Computed values

According to DFT (PBEsol), a Cl-on-Se substitution in tetragonal uranium oxyselenide (UOSe) (P4/nmm, no. 129) (Cl doping level: 25%) (remark: doubtful) has a N(E) within ~0.4 eV of E_F of 1.755 states/eV per atom and a spin polarisation of the electronic states near the Fermi level of 93.87 %.
At the DFT (PBEsol) level, the (100) surface of TiSnSb (Fddd) (8.2 Å film) shows a work function φ of 4.2 eV.
At the DFT (PBEsol) level, rhombohedral Co-Pd-Ni compound Co2PdNi5 (R3m, no. 160) shows a single-crystal elastic constant C13 of 128.2 GPa, a single-crystal elastic constant C33 of 413.9 GPa, a single-crystal elastic constant C44 of 90.06 GPa, a maximum local spin moment of 1.755 μ_B, a Voigt-Reuss-Hill Poisson ratio ν_VRH of 0.297 and a longitudinal wave velocity of the polycrystalline aggregate of 6.148 km/s.
According to SCAN+rVV10, rhombohedral InGaAl3Sb5 (indium gallium aluminum antimonide) (R3m, no. 160) (remark: doubtful: it includes the strain energy of another functional's geometry) has a heat of formation of -0.2 eV/atom.
At the HSE06 hybrid DFT level, a S-on-Sb substitution (site 3 of 3) in triclinic In6AsSb5 (P-1, no. 2) (1 out of 10) shows a N(E) within ~0.4 eV of E_F of 0.425 states/eV per atom.
According to r2SCAN meta-GGA, orthorhombic Au-Zn-Al compound Au2Zn2Al (Cmc21, no. 36) has a N(E) within ~0.2 eV of E_F of 0.205 states/eV per atom, a G_VRH of 32.31 GPa, an aggregate Young's modulus Y (VRH) of 87.12 GPa, a Voigt-Reuss-Hill Poisson ratio ν_VRH of 0.348, a longitudinal wave velocity of the polycrystalline aggregate of 3.514 km/s and a transverse elastic wave velocity in the polycrystal of 1.695 km/s.
According to HSE06 hybrid DFT, neutral H in an interstitial position in monoclinic Al3As2Sb (Pm, no. 6) (supercell of 48 atoms) has a computed widest gap in the density of states around E_F of 1.519 eV and a computed energy separation between the highest filled and lowest empty states of 0.000 eV.
At the DFT (PBEsol) level, the (11-20) surface of Mo2CoNi2Si4 (P-3m1) (5.6 Å film) shows a surface energy γ of 2.1 J/m^2.
According to HSE06 hybrid DFT, SrMg2Pt (R3m) has a N(E) within ~0.4 eV of E_F of 0.461 states/eV per atom.
According to DFT (PBEsol), a vanadium-on-Sr substitution in orthorhombic distrontium cuprate (Sr2CuO3) (Immm, no. 71) (1 out of 10) has a total spin magnetic moment of the cell of 0.001 μ_B and a maximum local spin moment of 0.282 μ_B.
According to HSE06 hybrid DFT, a Zr-on-Ca substitution (18-fold site) in monoclinic Ca-Au-Sn compound Ca3Au9Sn2 (C2/m, no. 12) (1 out of 6) has a N(E) within ~0.4 eV of E_F of 0.356 states/eV per atom.
At the DFT (PBEsol) level, a Mg-on-Ca substitution in rhombohedral CaCu3Se3 (calcium copper selenide) (R-3, no. 148) (1 out of 4) shows a N(E) within ~0.4 eV of E_F of 0.584 states/eV per atom.
According to DFT (PBEsol), a β-Mn-type Al2Mo3C(001) slab (5.1 Å thick film) has a work function φ of 4.3 eV.
According to MACE-MPA-0 (machine-learned potential), rhombohedral AgCrTe2 (silver chromium telluride) (R-3m, no. 166) has a heat of formation of -0.1 eV/atom.
According to HLE16, orthorhombic Sn3Si3N8 (Imm2, no. 44) has a computed VBM–CBM gap of 1.9 eV.
At the DFT (PBEsol) level, Li2TeF6 (P-31m) shows a computed E_g (direct) of 4.276 eV.
At the MS0 level, a neutral Cl vacancy in a sheet of CaOCl (24-atom cell) (remark: doubtful) shows a CBM depth below vacuum of 4.5 eV.
According to HSE06 hybrid DFT, a Si-on-As substitution in tetragonal ZrPt5As (zirconium platinum arsenide) (P4/mmm, no. 123) (1 out of 4) has a N(E) within ~0.4 eV of E_F of 0.286 states/eV per atom.
According to MACE-MPA-0 (machine-learned potential), an Ag-on-Ni substitution in cubic Ni-Cu-In compound Ni4CuIn (F-43m, no. 216) (1 out of 16) (remark: not the ground state) has a substitution energy of 1.0 eV.
According to DFT (PBEsol), monoclinic CdMg4ZnTe6 (cadmium magnesium zinc telluride) (Cm, no. 8) has an electron band mass of 0.15 m_e.
At the DFT-LDA level, a neutral Ca vacancy (13-fold site) in monoclinic Ca3Mg4Ge4 (calcium magnesium germanide) (C2/m, no. 12) (33-atom cell, μ_i = μ_i(pure element)) (remark: doubtful: it includes the strain energy of another functional's geometry) shows a ΔE_f of 2.3 eV.
At the rVV10 level, tetragonal TaSiTe (P4/nmm, no. 129) shows a N(E) within ~0.2 eV of E_F of 0.437 states/eV per atom, a G_VRH of 30.08 GPa, an aggregate Young's modulus Y (VRH) of 76.80 GPa, a single-crystal elastic constant C11 of 178.6 GPa, a single-crystal elastic constant C12 of 36.31 GPa and a single-crystal elastic constant C13 of 23.84 GPa.
According to OFR2, a Se-on-Mo substitution in monoclinic molybdenum diarsenide (MoAs2) (C2/m, no. 12) (1 out of 12) has a N(E) within ~0.4 eV of E_F of 0.414 states/eV per atom.
At the DFT-LDA level, orthorhombic HfMoSi (hafnium molybdenum silicide) (Pnma, no. 62) shows a computed VBM–CBM gap of 0.0 eV.
At the HSE06 hybrid DFT level, Cd substituting for Al in LiHfPtAl (F-43m) (1 in 8) shows a computed widest gap in the density of states around E_F of 1.596 eV, a computed energy separation between the highest filled and lowest empty states of 0.000 eV and a maximum local spin moment of 0.102 μ_B.
According to DFT (PBEsol), a tetragonal Ir-Rh-Co-Al compound IrRhCoAl3(110) slab (P4mm, no. 99) (8.3 Å thick film) has a work function φ of 5.0 eV.
At the vdW-DF3-opt2 level, neutral Li in an interstitial position in trigonal W2Nb2STe7 (P3m1, no. 156) (supercell of 36 atoms) shows a N(E) within ~0.4 eV of E_F of 0.464 states/eV per atom.
At the HISS level, a tetragonal Au-Cu-In compound Au4Cu4In(100) slab (I4/m, no. 87) (16.1 Å thick film) shows a work function φ of 4.5 eV.
According to r2SCAN+rVV10, a (110)-oriented surface of monoclinic Mg2Cr2O7 (magnesium chromium oxide) (C2/m, no. 12) (4.9 Å thick film) has a work function φ of 5.4 eV.
According to PET-OMat-S (machine-learned potential), monoclinic SnVPtS6 (tin vanadium platinum sulfide) (Cm, no. 8) (remark: doubtful: it includes the strain energy of another functional's geometry) has an excess enthalpy over a mechanical mixture of C2/m SnPt2S6 and C2/m SnV2S6 of 51.49 meV/atom.
According to DFT (PBEsol), a vanadium-on-Al substitution in C11b AlCr2 (I4/mmm, no. 139) (1 out of 9) has a substitution energy of 0.2 eV.
At the r2SCAN meta-GGA level, a rhombohedral Pt-Pd-Ni compound Pt2PdNi4(11-20) slab (R3m, no. 160) (5.3 Å thick film) shows a work function φ of 4.7 eV.